rhombohedral InAlO<sub>3</sub> (No. 161) by RPBE (remark: doubtful: it includes the strain energy of another functional's geometry) -> ΔH<sub>mix</sub> relative to In<sub>2</sub>O<sub>3</sub> (R-3c) and Al<sub>2</sub>O<sub>3</sub> (R-3c) 57.31 meV atom⁻¹